First-principles data

| Formula | Space group | System | experiment | Functional | Remark | Result |
|---|---|---|---|---|---|---|
| ordered W0.5Mo0.5O3 | No. 99 | Ta substituting for W (Ta_W), 1-in-4 doping, with -1.5% equibiaxial strain parallel to (001) | - | DFT-PBE | doubtful | total magnetic moment per cell 0.102 μ_B; maximum spin magnetic moment on a single atom 0.007 μ_B |
| ZrTa4C5 | No. 166 | W substituting for Ta (W_Ta) (site 2 of 2), 25% W-doped | - | DFT-r2SCAN | - | near-Fermi-level density of states (DOS, window half-width ≈ 0.4 eV) 0.322 states/eV per atom |
| Mg2SnSiN4 | No. 82 | neutral interstitial N (N_i), 32 atoms per supercell | - | PW91 | - | total magnetic moment per cell 1 μ_B; maximum spin magnetic moment on a single atom 0.452 μ_B |
| ordered TaSi0.5Ge0.5 | No. 47 | - | - | DFT-PBE | - | near-Fermi-level density of states (DOS, window half-width ≈ 0.4 eV) 0.444 states/eV per atom |
| β-Si3N4 | No. 176 | (0001) slab, 5.9 Å thick film | Si3N4 (phase not stated): mean surface energy 1.8 J/m² (powder, clean, not oxidised) | DFT-PBEsol | doubtful: it includes the strain energy of another functional's geometry | surface formation energy 2.89 J/m² |
| CoFe | Imma | (001) surface, 15.9 Å film | - | MEAM (force field) | - | surface formation energy 2.46 J/m² |
| Hf3ZrCN | No. 38 | (0 1 0) slab, 11.3 Å thick film | - | DFT-PBE | doubtful: it includes the strain energy of another functional's geometry | surface formation energy 2.21 J/m² |
| Ge2Sc2SeTe4 | No. 8 | (0 1 0) slab, 5.8 Å thick film | - | DFT-r2SCAN | - | calculated band gap 1.61 eV |
| PtNiSi2 | No. 26 | (0 1 0) slab, 11.7 Å thick film | - | SevenNet-l3i5 (machine-learned potential) | - | surface formation energy 1.82 J/m² |
| alpha-Zr | - | (11-20) slab, 11.1 Å thick film | Zr (α (hcp), P63/mmc): mean surface energy 1.9 J/m² | DFT (LDA) | - | surface formation energy 1.93 J/m² |
| BiSb3Te6 | Cm | sheet, 1 layer | - | r²SCAN+rVV10 | doubtful: it includes the strain energy of another functional's geometry | enthalpy of formation 0.05 eV/atom |
| TiNbGe2Si2 | No. 5 | (1 0 0) slab, 4.3 Å thick film | - | DFT-PBE | - | E_vac − E_F 4.43 eV |
| BaCd2P2 | No. 164 | S substituting for P (S_P), on 1 of 12 sublattice sites | - | r²SCAN+rVV10 | - | substitution energy -0.46 eV |
| VCr | No. 221 | - | - | DFT-PBEsol | - | near-Fermi-level density of states (DOS, window half-width ≈ 0.4 eV) 0.892 states/eV per atom |
| ordered Cs0.5Rb0.5Br | No. 123 | - | - | DFT-r2SCAN | - | elastic tensor component C44 7.26 GPa; Poisson's ratio from the Hill-averaged bulk and shear moduli 0.258; speed of sound (longitudinal, polycrystalline) 2.627 km s⁻¹; S-wave velocity of the polycrystalline material 1.500 km s⁻¹; Debye temperature from elastic wave velocities 147.9 K |
| TiSnSe | No. 156 | - | - | DFT-PBEsol | - | lattice constant a 3.342 Å; lattice parameter c 6.304 Å; crystallographic density D_x 6.687 g/cm^3; mean nearest-neighbor separation 2.626 Å; shortest interatomic distance 2.490 Å |
| In2SSe | - | sheet | - | revPBE | doubtful | E_vac − E_VBM 6.29 eV |
| NiFe | No. 166 | (11-20) slab, 4.9 Å thick film | - | DFT-PBEsol | - | magnetization M 1.72 μ_B/atom |
| AuGe2 | - | (311) film, about 8 Å thick | - | DFT-PBE | doubtful | near-Fermi-level density of states (DOS, window half-width ≈ 0.2 eV) 0.382 states/eV per atom |
| Li2O | No. 166 | neutral vacant Li site (Vac_Li), 24-atom supercell at +1.6% (111) epitaxial strain | - | DFT-PBEsol | doubtful: the moment doesn't fit the electron count, so bands are partly filled on this k-mesh | total magnetic moment per cell 0.844 μ_B; maximum spin magnetic moment on a single atom 0.127 μ_B |
| WSiC2 | No. 156 | Ga substituting for Si (Ga_Si) (site 2 of 2), on 1 of 8 sublattice sites | - | DFT-PBEsol | - | near-Fermi-level density of states (DOS, window half-width ≈ 0.4 eV) 0.346 states/eV per atom |
| ordered Zr0.5Ti0.5Si2 | No. 38 | (0 1 0) slab, 5.4 Å thick film | - | DFT (LDA) | doubtful: it includes the strain energy of another functional's geometry | surface formation energy 2.42 J/m² |
| L12 PtAu3 | Pm-3m | - | - | PET-MAD-S 1.6 (machine-learned potential) | - | bulk modulus B 137 GPa |
| LiGaTe2 | No. 160 | (11-20) slab, 6.5 Å thick film | bulk LiGaTe2 (chalcopyrite, I-42d): band gap 2.31 eV | RPBE | - | calculated band gap 1.10 eV |